At the DFT-r2SCAN level, ordered CaAuAs0.5Sb0.5 [P3m1] ((0001) in-plane biaxial strain of +3%) shows a lattice constant a of 4.672 angstrom, a lattice parameter c of 7.860 angstrom, a theoretical density of 7.497 g/cm³, a mean NN distance of 2.882 angstrom, a distance from antimony to the closest atom in its first coordination shell of 2.720 angstrom and a d_max from Sb to its first coordination shell of 2.720 angstrom.

At the DFT-r2SCAN level, Zr2CoRuSi2 [C2/m] shows a lattice constant a of 9.817 angstrom, a b of 3.510 angstrom, a lattice parameter c of 5.361 angstrom, a theoretical density of 7.168 g/cm³, a mean NN distance of 2.474 angstrom and a lattice angle β of the conventional cell of 91.36 degrees.

According to DFT-r2SCAN, Ni3Ag6InSb [Cm] (uniaxially strained by +1% along [010]) has a lattice constant a of 8.599 angstrom, a b of 4.102 angstrom, a lattice parameter c of 10.61 angstrom, a theoretical density of 9.891 g/cm³, a mean NN distance of 2.736 angstrom and a distance from nickel to the closest atom in its first coordination shell of 2.721 angstrom.

At the DFT-r2SCAN level, InAl5N6 [P3m1] ((0001) in-plane biaxial strain of -2%) shows a lattice constant a of 3.105 angstrom, a lattice parameter c of 15.62 angstrom, a theoretical density of 4.250 g/cm³, a mean NN distance of 1.895 angstrom, a distance from indium to the closest atom in its first coordination shell of 2.051 angstrom and a d_max from In to its first coordination shell of 2.184 angstrom.

At the DFT-PBEsol level, Mn3NbCd8 [P3m1] (at a pressure of 10 GPa) shows a lattice constant a of 5.318 angstrom, a lattice parameter c of 8.488 angstrom, a theoretical density of 9.241 g/cm³, a mean NN distance of 2.688 angstrom and a mean first-shell distance ⟨R⟩ for the Cd site of 2.836 angstrom.

According to DFT-PBEsol, RuCo6Ag3 [P3m1] (uniaxially strained by +3.6% along [1-100]) has a lattice constant a of 2.693 angstrom, a lattice parameter c of 21.02 angstrom, a theoretical density of 10.04 g/cm³, a mean NN distance of 2.467 angstrom, a distance from cobalt to the closest atom in its first coordination shell of 2.364 angstrom and a d_max from Co to its first coordination shell of 2.742 angstrom.

According to DFT-HSE06, Hg2MgSTe2 [I-4m2] has a lattice constant a of 4.482 angstrom, a lattice parameter c of 18.83 angstrom, a theoretical density of 6.259 g/cm³, a mean NN distance of 2.700 angstrom, a distance from sulfur to the closest atom in its first coordination shell of 2.625 angstrom and a d_max from S to its first coordination shell of 2.625 angstrom.

According to DFT-PBEsol, Fe2NiZnC [P4/mmm] (parallel (FM) spin order) has a lattice constant a of 3.707 angstrom, a lattice parameter c of 3.765 angstrom, a theoretical density of 7.953 g/cm³ and a mean NN distance of 2.013 angstrom.

At the DFT-r2SCAN level, ordered InAs0.375Sb0.625 [R3m] shows a lattice constant a of 4.521 angstrom, a lattice parameter c of 88.61 angstrom, a theoretical density of 5.564 g/cm³ and a mean NN distance of 2.735 angstrom.

According to DFT-HSE06, RbKSrCr2O8 [R3m] ((0001) in-plane biaxial strain of +4.5%) has a lattice constant a of 6.003 angstrom, a lattice parameter c of 21.05 angstrom, a theoretical density of 3.368 g/cm³, a mean NN distance of 1.857 angstrom, a distance from chromium to the closest atom in its first coordination shell of 1.594 angstrom and a d_max from Cr to its first coordination shell of 1.643 angstrom.

At the DFT-r2SCAN level, CuBeSe2 [I-42d] (uniaxially strained by -0.5% along [110]) shows a lattice constant a of 5.348 angstrom, a lattice parameter c of 10.45 angstrom, a theoretical density of 5.122 g/cm³, a mean NN distance of 2.265 angstrom, a distance from copper to the closest atom in its first coordination shell of 2.369 angstrom and a d_max from Cu to its first coordination shell of 2.370 angstrom.

According to DFT-r2SCAN, RhSn2 [I4/mcm] has a lattice constant a of 6.436 angstrom, a lattice parameter c of 5.728 angstrom, a theoretical density of 9.526 g/cm³, a mean NN distance of 2.804 angstrom, a distance from rhodium to the closest atom in its first coordination shell of 2.804 angstrom and a d_max from Rh to its first coordination shell of 2.864 angstrom. In the lab, RhSn2 (I4/mcm) shows a = 6.41, c = 5.656 Å (C16, phase stable above 500 C). In the lab, RhSn2 (CoGe2 type) shows a density of 9.39 g/cm³ (low-temperature form).